DFT results

| formula | symmetry | method | C_abs/V of a small sphere in water (400–700 nm) [μm²/μm³] | C_abs/V of a small sphere in water (700–1350 nm) [μm²/μm³] |
|---|---|---|---|---|
| TaNi6Cu | P-6m2 | r2SCAN | 12 | 3.7 |
| CuMg3O4 | Pm-3m | r2SCAN | 8.5 | 44 |
| GaCo₂Ge₂ | P-3m1, #164 | r2SCAN | 15 | 5.1 |
| AlAu₅Mg₄ | P4/mmm, #123 | r2SCAN | 7.2 | 2.2 |
| MoPd2Pt | I4/mmm | r2SCAN | 6.6 | 2.7 |
| Fe5Ge | P-3m1 | r2SCAN | 16 | 4.9 |
| Ga₃Au₄La₂Ge | P-4m2, #115 | r2SCAN | 20 | 6.2 |
| Rb2Na(CO3)2 | R-3m | r2SCAN | 3.5 | 3.8 |
| Bi₂Hf₃Te₂ | C2/m, #12 | r2SCAN+rVV10 | 13 | 7.1 |
| CaRhPtGa2 | P4/nmm | r2SCAN | 22 | 5.2 |
| MgCoRh2C | P4/mmm | r2SCAN | 16 | 3.6 |
| GaPt₇ | Fm-3m, #225 | r2SCAN | 15 | 2.7 |
| SnPtPr | Pnma, #62 | r2SCAN | 17 | 6.7 |
| YSc5P6 | C2/m | r2SCAN | 13 | 4.0 |
| ZnMg₂BaGe | I4mm, #107 | r2SCAN | 18 | 4.9 |
| Sn₄Ir₄La₃ | I-43m, #217 | r2SCAN | 12 | 3.0 |
| Al₂Rh₂CoCrTi₂ | P-4m2, #115 | r2SCAN | 8.9 | 3.3 |
| Sr2AgAu2 | Immm | r2SCAN | 33 | 7.8 |
| Au₅Pt₂La₄ | P2/m, #10 | r2SCAN | 19 | 8.1 |
| Ni₅Ge | Cmmm, #65 | r2SCAN | 17 | 3.7 |
| AlRuU | P-62m, #189 | r2SCAN | 11 | 4.4 |
| In₃Rh₂TiZr₂ | Amm2, #38 | r2SCAN | 14 | 4.0 |
| NiYbGe | Pnma, #62 | r2SCAN | 21 | 7.8 |
| In₁₁PdLa₃ | P4/mmm, #123 | r2SCAN | 17 | 3.6 |
| Zn₃Pt₁₂Pd | P4/mmm, #123 | r2SCAN | 15 | 2.6 |
| TaWMoCr | F-43m | r2SCAN | 9.3 | 4.4 |
| Ru₅VHf₂B₂ | P4/mbm, #127 | r2SCAN | 7.5 | 2.0 |
| Cu₂Ni₅Nb | I4/mmm, #139 | r2SCAN | 11 | 2.9 |
| Ni₉TiHf₂ | P4/mmm, #123 | r2SCAN | 7.6 | 1.6 |
| Ru₄LuB₄ | I4₁/acd, #142 | r2SCAN | 11 | 3.4 |
| YSc5Zn4 | P4/mmm | r2SCAN | 20 | 7.5 |
| La2RuPt3Ge4 | P-4m2 | r2SCAN | 17 | 5.7 |